First-principles data

[optB88-vdW//rev-vdW-DF2] MoO2Cl2 adsorbed on Mo(110) already carrying 23.2 B adatoms per square nanometre, 1.12 nm² surface supercell (remark: the same calculation in rev-vdW-DF2 missed its lab check on clean surfaces; it may split as it lands): change in adsorption energy from the clean surface (positive if weaker) = 3.03 eV
[r2SCAN+rVV10//rev-vdW-DF2] Ru(10-11) with adsorbed CCHCHCH(C)O (remark: the same calculation in rev-vdW-DF2 missed its lab check): formation energy (against CH4(g), H2O(g) and H2(g)) = 5.15 eV
[DFT (r2SCAN)] a-In–Ga–Zn–O with cation ratio In:Ga:Zn = 3:1:1, Zn atom (bonded to 4 O at 1.92 to 2.01 Å), pristine structure from quench run 3 (remark: such values missed their lab check; a learned potential made the glass; the sign means little, as η is near 1): quadrupole coupling C_Q of ⁶⁷Zn = -14.3 MHz, field-gradient asymmetry η = 0.95
[optB88-vdW//rev-vdW-DF2] elementary step SiCl2F2* + * → SiClF2* + Cl* on C54-TiSi2(111) with Si termination (remark: not checked against measurements): reaction energy (each species adsorbed separately) = -0.47 eV
[r2SCAN+rVV10] Hf0.5Zr0.5O2:Ca (Pca2₁, 3.12% cation-site substitution, 1.56% of O sites vacant for charge balance), (001) film with εxx = εyy = 0% in the film plane, one Zr16Hf15CaO63 SQS supercell, all polar units switched together via the tetragonal phase: volume per cation site (at the transition state) = 33.70 Å³, calculated band gap (at the transition state) = 4.4 eV
[LAK on r2SCAN geometries] glassy InGaZnO4, Zn atom (bonded to 4 O; 2.39 Å from the defect) at interstitial H (charge +1; as a hydroxyl; nearest metals Zn at 2.2 Å, Zn at 2.4 Å, In at 2.5 Å, Ga at 2.7 Å and Ga at 2.8 Å) (remark: such values missed their lab check; a learned potential made the glass): quadrupole coupling C_Q of ⁶⁷Zn = 31.6 MHz
[DFT (r2SCAN)] amorphous In-Ga oxide (In:Ga = 1:1), Ga atom (bonded to 5 O; 3.60 Å from the defect) at interstitial H (charge -1; as a hydroxyl; nearest metals Ga at 2.6 Å, In at 2.6 Å, In at 2.6 Å, In at 2.7 Å and In at 3.2 Å) (remark: not checked against measurements; a learned potential made the glass; it may ionize in a larger cell; metals trap two of the electrons, and in HSE06 such forms are almost never as stable as charge +1; without the cell's charged background, about 0.2 eV higher per unit of positive charge; with the core hole its sign may differ): initial-state Ga 1s binding-energy shift (relative to its element's mean in the defect-free film) = -0.07 eV, initial-state Ga 1s binding-energy shift (relative to the same atom without the defect) = -0.18 eV
[rev-vdW-DF2] surface reaction CCHCHCHCCHCH2CO_ads → CH2CHCCHCHCHC_ads + CO_ads over Rh(111) (remark: this method missed its lab check): activation barrier from the adsorbed reactant = 0.82 eV
[rev-vdW-DF2] bare monoclinic HfO2(-111), ordered monolayer of the thiol C11H24OS (R-SH → RS* + H*, R = 11-hydroxyundecyl, H* on a surface anion), 2.29 molecules per nm², 1 per cell: number of gauche bonds in the tails = 0 per cell, mean number of bonds to the surface = 2 per molecule, mean bond length from the molecule's S to the surface's Hf = 2.73 Å
[r2SCAN+rVV10] AlCl3 adsorbed on chlorinated rutile TiO2(110), with 2.6 terminal Cl and 2.6 bridging Cl per nm², coverage 0.87 per nm², intact (remark: not checked against measurements; depends on the slab's thickness; counts from the monomer, though the vapour can be largely dimers): adsorption energy (negative if bound) = -1.77 eV
[ωB97X-D3(BJ)] gaseous Ru(CO)4(CNMe), name: tetracarbonyl(methyl isocyanide)ruthenium: zero-point energy = 2.216 eV
[transition-state theory on HSE06-D3(BJ)//r2SCAN+rVV10 with a CCSD(T) cluster correction] α-cristobalite SiO2(101) slab terminated by 4.9 single Si–OH groups per nm² of surface, etch step (*O)3SiF + H2O(g) + H2O(g) → (*O)2SiF(OH) + *OH + H2O(g) (H2O breaking the Si-O back bond, with a second H2O as the proton's relay), 1.63 nm² supercell (remark: r2SCAN+rVV10 missed its lab check on barriers; the products lie above the transition state): log10 of the rate constant of crossing the barrier in s⁻¹ (from the adsorbed state, 25 °C) = -14.9, log10 of the rate constant of crossing the barrier in s⁻¹ (from the adsorbed state, 250 °C) = -3.9, log10 of the rate constant of crossing the barrier in s⁻¹ (from the adsorbed state, 600 °C) = 1.9
[r2SCAN+rVV10] one Ta atom on free-standing monolayer InSe with one Se vacancy in the upper face, where it lands from above: Bader charge of Ta = 0.99 e, Hirshfeld moment of Ta = 0.92 μB, net spin moment = 1 μB, shortest Ta-Se distance = 2.46 Å, shortest Ta-In distance = 2.80 Å
[transition-state theory on r2SCAN+rVV10 (no better than guessing on published processes)] bare Mo(110) as against amorphous SiO2 with 4.1 × 10¹⁴ OH/cm², initial uptake of dichlorobis(cyclopentadienyl)hafnium with no inhibitor, precursor pressure of 10 Pa (remark: this method missed its lab check on sticking probabilities; first steps on ideal surfaces, not a film's selectivity; one patch of a glass that a learned potential made; the limits are for a further step that takes 1 s or no time; the reference surface relaxed to a lower form; the slab has a lower form; this approach missed its lab check on selectivity; uptake on Mo(110) may be too high; uptake on SiO2 may be too low): lower limit of log10 of the uptake rate on Mo(110) over that on SiO2 (150 °C) = 0.0, upper limit of log10 of the uptake rate on Mo(110) over that on SiO2 (150 °C) = 2.0
[ωB97M(2)//PBE0-D3(BJ)] gas-phase reaction IrCp(CO)(PF3) → IrCp(PF3) + CO (remark: not checked against measurements): bond dissociation enthalpy at 298 K = 306.3 kJ/mol
[PBE0-D3(BJ)//ωB97X-D3(BJ)] gaseous PdF3, name: palladium trifluoride (remark: not checked against measurements; a ground state's spin is unsure): adiabatic ionization energy = 12.52 eV